DFT results

[transition-state theory on optB88-vdW//r2SCAN+rVV10] α-cristobalite SiO2(101) surface with 4.9 Cl atoms per nm², Mo(CO)6 adsorbed, 1.63 nm² cell, gas at 10 Pa (remark: not checked against measurements): log10(θ) at adsorption-desorption equilibrium for the intact molecule, 250 °C, reactions ignored = -8.0
[DFT-r2SCAN] reduced-density amorphous InGaZnO4 (ρ = 5.24 g cm⁻³), Ga atom (bonded to 4 O; 2.62 Å from the defect) at interstitial H (charge -1; as a hydroxyl; nearest metals Zn at 2.4 Å, Zn at 2.4 Å, Ga at 2.6 Å, In at 2.9 Å and In at 3.5 Å) (remark: not checked against measurements; a learned potential made the glass; it may ionize in a larger cell; metals trap two of the electrons, and in HSE06 such forms are almost never as stable as charge +1; without the cell's charged background, about 0.2 eV higher per unit of positive charge; with the core hole its sign may differ): initial-state chemical shift of the Ga 1s binding energy from its mean in the defect-free film = -0.53 eV, initial-state Ga 1s core-level binding energy shift relative to the same atom in the defect-free structure = -0.17 eV